DFT results

We ran PBEsol on HSE06 geometries on a substitutional chlorine impurity at the oxygen site in cubic Y2O3 (Ia-3) (charge 0, spin 1/2, about C1 symmetry, nucleus: Y with 6 O at 2.23 to 2.37 Å, 3.54 Å from the atom with the most spin) (remark: hardly checked against measurements for such a metal; the orbital term is left out, and may be large; the isotropic part lacks core polarization) and found that its isotropic hyperfine constant a of yttrium-89 is -26.2 MHz and its anisotropic ⁸⁹Y hyperfine parameter b (A∥ = a + 2b) is -2.95 MHz.